When the reaction Mo(CH2CHCH2)Cp(CO)2* → Mo(CH2CHCH2)Cp(CO)* + CO* on Mo(110) precovered with 2.9 CH2CHCH2 per nm² (A = 1.75 nm²) is calculated with harmonic transition-state theory on r²SCAN+rVV10//rev-vdW-DF2 (remark: the same calculation in rev-vdW-DF2 missed its lab check on clean surfaces' barriers; the layer rearranges into a higher form than its reference, and a lower one may exist; an adsorbed state may be short-lived; the search may have missed a lower arrangement of the layer; only an estimate, as no saddle converged; may be too fast, as any rise to the separated fragments isn't counted), the log10 of the forward rate constant in s⁻¹ at 200 °C is 7.9, the log10 of the forward rate constant in s⁻¹ at 300 °C is 8.8 and the log10 of the forward rate constant in s⁻¹ at 400 °C is 9.4. When Ru(hfac)(CO)* → Ru(CO)* + hfac* on the Ru(0001) surface (hfac: hexafluoroacetylacetonate) is calculated with harmonic transition-state theory on optB88-vdW//rev-vdW-DF2 (remark: the same calculation in rev-vdW-DF2 missed its lab check on barriers; the saddle has no imaginary mode on a rigid slab), the log10 of the forward rate constant in s⁻¹ at 200 °C is 5.8, the log10 of the forward rate constant in s⁻¹ at 300 °C is 7.1, the log10 of the forward rate constant in s⁻¹ at 400 °C is 7.9 and the log10 of the site-normalized backward rate constant in s⁻¹ at unit coverages, 300 °C is 8.7.